Simulation summary

2H-AlN, calcium–calcium complex (Ca_Al–Ca_Al), charge 0, spin 1, about C1 symmetry, nucleus: Al with 4 N at 1.86 to 1.90 Å, 3.81 Å from the atom with the most spin / DD-PBE0 on HSE06 geometries (remark: the isotropic part lacks core polarization) / ²⁷Al isotropic hyperfine coupling constant -13.3 MHz / ²⁷Al anisotropic hyperfine constant b (A∥ = a + 2b) 0.37 MHz